Computed values

H-capped diamond(111) (one H on every first-layer C) with adsorbed TiCl4, molecularly adsorbed at 1.14 per nm² | r2SCAN+rVV10 (remark: the gap nearly closes, so it's sensitive to the cell and method) | minimum nonbonded Ti(ads)···H(surf) distance: 3.42 angstrom | largest-magnitude change in Ti-Cl bond length on adsorption (signed): 0.014 angstrom